Computed values

Cu4BiAs2PS4 (Pm, monoclinic) | PET-MAD-S 1.6 (machine-learned potential) | ΔE_f: -0.24 eV atom⁻¹
SrPd5 (P6/mmm) | r2SCAN+rVV10 (remark: doubtful: it includes the strain energy of another functional's geometry) | ΔE_f: -0.37 eV atom⁻¹
MnInV2O8 (C2/m) | DFT (LDA) | ΔE_f: -2.29 eV atom⁻¹
Zr2SnGeO8 (I-42m, tetragonal) | DFT (PBEsol) | ΔE_f: -2.62 eV atom⁻¹
Sc3AlN4 (P2/c) | PET-OMAD-S (machine-learned potential) | ΔE_f: -1.85 eV atom⁻¹
defect chalcopyrite CdIn2Te4 | DFT (r2SCAN) (remark: doubtful: it includes the strain energy of another functional's geometry) | ΔE_f: -0.50 eV atom⁻¹
In4AlGa3As4Sb4 (R3m, rhombohedral) | DFT (PBE) | ΔE_f: -0.21 eV atom⁻¹
Rb2Sn2O3 (R-3m, rhombohedral) | DFT (LDA) | ΔE_f: -1.65 eV atom⁻¹
Cd2ZnS2Se (I-4m2, tetragonal) | r2SCAN+D4 (remark: doubtful: it includes the strain energy of another functional's geometry) | ΔE_f: -0.83 eV atom⁻¹
β-Ge3N4 (P63/m) | DFT (PBE) (remark: doubtful: it includes the strain energy of another functional's geometry) | ΔE_f: -0.04 eV atom⁻¹; vs observed: Ge3N4 (phase not stated): formation enthalpy = -61.9 kJ/mol (298 K)
GaBAsSb (R3m, rhombohedral) | PET-OMAD-S (machine-learned potential) | ΔE_f: 0.07 eV atom⁻¹
SnSSe (P21/m, monoclinic) | PET-OMat-S+D3(BJ) (machine-learned potential) | ΔE_f: -0.46 eV atom⁻¹